DFT results

TiVS3 in R-3
functional: r²SCAN
⟨V_Bader⟩(Ti): 9.0 Å³
⟨V_Bader⟩(V): 10.1 Å³
⟨V_Bader⟩(S): 23.1 Å³

HfCuAl in P-62m
functional: r²SCAN
⟨V_Bader⟩(Hf): 15.0 Å³
⟨V_Bader⟩(Cu): 22.2 Å³
⟨V_Bader⟩(Al): 10.9 Å³

Rb2Sr(CO3)2 in R-3m
functional: r²SCAN
⟨V_Bader⟩(Rb): 24.6 Å³
⟨V_Bader⟩(Sr): 17.2 Å³
⟨V_Bader⟩(C): 3.5 Å³
⟨V_Bader⟩(O): 16.8 Å³

Ba2BiF8 in Imm2
functional: r²SCAN
⟨V_Bader⟩(Ba): 22.2 Å³
⟨V_Bader⟩(Bi): 14.6 Å³
⟨V_Bader⟩(F): 13.6 Å³

YCo3P2 in Pmmn
functional: r²SCAN
⟨V_Bader⟩(Y): 13.2 Å³
⟨V_Bader⟩(Co): 11.3 Å³
⟨V_Bader⟩(P): 15.2 Å³

C16H14Cl2N2 in P-1
functional: r2SCAN+rVV10
⟨V_Bader⟩(C): 9.6 Å³
⟨V_Bader⟩(H): 6.4 Å³
⟨V_Bader⟩(N): 10.7 Å³
⟨V_Bader⟩(Cl): 30.7 Å³

Cr4ZnC2P in P-6m2
functional: r²SCAN
⟨V_Bader⟩(Cr): 9.4 Å³
⟨V_Bader⟩(Zn): 17.8 Å³
⟨V_Bader⟩(C): 10.4 Å³
⟨V_Bader⟩(P): 16.2 Å³

BaHg2 in P6/mmm
functional: r²SCAN
⟨V_Bader⟩(Ba): 29.0 Å³
⟨V_Bader⟩(Hg): 33.9 Å³

Pd8Zn3As2 in Cmmm
functional: r²SCAN
⟨V_Bader⟩(Pd): 17.3 Å³
⟨V_Bader⟩(Zn): 11.6 Å³
⟨V_Bader⟩(As): 15.1 Å³

ScVPt2Sn2 in Pmn21
functional: r²SCAN
⟨V_Bader⟩(Sc): 11.2 Å³
⟨V_Bader⟩(V): 12.0 Å³
⟨V_Bader⟩(Pt): 26.9 Å³
⟨V_Bader⟩(Sn): 22.3 Å³

Pd3Sn2P in Cmc21
functional: r²SCAN
⟨V_Bader⟩(Pd): 17.6 Å³
⟨V_Bader⟩(Sn): 20.3 Å³
⟨V_Bader⟩(P): 15.8 Å³

BaRhPuS3 in Cmcm
functional: r²SCAN
⟨V_Bader⟩(Ba): 25.7 Å³
⟨V_Bader⟩(Rh): 18.4 Å³
⟨V_Bader⟩(Pu): 18.6 Å³
⟨V_Bader⟩(S): 25.2 Å³

Ca3CrN4 in Pbca
functional: r²SCAN
⟨V_Bader⟩(Ca): 12.8 Å³
⟨V_Bader⟩(Cr): 7.6 Å³
⟨V_Bader⟩(N): 17.8 Å³

LaFe2Si in R-3m
functional: r²SCAN
⟨V_Bader⟩(La): 24.4 Å³
⟨V_Bader⟩(Fe): 15.9 Å³
⟨V_Bader⟩(Si): 19.3 Å³

Ca2Pt4Ga3 in Cmce
functional: r²SCAN
⟨V_Bader⟩(Ca): 12.6 Å³
⟨V_Bader⟩(Pt): 23.7 Å³
⟨V_Bader⟩(Ga): 13.4 Å³

WRuB4 in P-6m2
functional: r²SCAN
⟨V_Bader⟩(W): 12.6 Å³
⟨V_Bader⟩(Ru): 13.2 Å³
⟨V_Bader⟩(B): 7.3 Å³